Simulation summary

Formula, Space group, Theory, Result
hexagonal PdZn2Al, P6_3/mmc, r²SCAN, 4d orbital population per Pd atom (occupied states) 9.5; E_F-referenced center of mass of the occupied Pd 4d partial DOS -4.18 eV; 3d orbital population per Zn atom (occupied states) 10; E_F-referenced center of mass of the occupied Zn 3d partial DOS -7.60 eV; 3p orbital population per Al atom (occupied states) 2.8; E_F-referenced center of mass of the occupied Al 3p partial DOS -3.63 eV
NiBe, Pm-3m, r²SCAN, 3d orbital population per Ni atom (occupied states) 8.8; E_F-referenced center of mass of the occupied Ni 3d partial DOS -2.69 eV
triclinic C12H17N3O2S, P-1, r2SCAN+rVV10, 2p orbital population per N atom (occupied states) 3.6; occupied N 2p band centre relative to the VBM -4.07 eV; 3p orbital population per S atom (occupied states) 3.9; occupied S 3p band centre relative to the VBM -2.68 eV
hexagonal V4AuZnC2, P-6m2, r²SCAN, 2p orbital population per C atom (occupied states) 3.3; E_F-referenced center of mass of the occupied C 2p partial DOS -4.62 eV